First-principles data

When TiY<sub>2</sub>O<sub>5</sub> (No. 62) is calculated with HSE06, the maximum directional lattice thermal conductivity κ<sub>lat</sub> at room temperature with the HSE06 hybrid functional is 3.82 W/(m K).